Ag3Cu3Ga2 in P-6m2 by MACE-MPA-0 (machine-learned potential) → elastic constant C44 28.42 GPa
GaBN2 in P3m1 by MACE-MPA-0 (machine-learned potential) → elastic constant C44 79.90 GPa, Poisson's ratio (Hill average) 0.322, Vickers hardness (empirical estimate) 11.97 GPa, longitudinal speed of sound in a polycrystal 7.639 km/s, transverse speed of sound in a polycrystal 3.913 km/s, elastic Debye temperature 634.5 K